Q: What does LAK on r2SCAN geometries give for a Ga atom (bonded to 4 O; 2.84 Å from the defect) at an O vacancy holding two H (charge 0; as two H on metals; the missing O was bonded to 2 In and 1 Ga; nearest metals Ga at 1.8 Å, In at 2.3 Å, Zn at 2.8 Å, In at 2.9 Å and Zn at 3.5 Å) in a-InGaZnO<sub>4</sub> cooled at a rate of 270 × 10¹² K/s (remark: such values missed their lab check; a learned potential made the glass; includes a lasting rearrangement of the glass)?
A: The ⁷¹Ga C_Q is 17.2 MHz.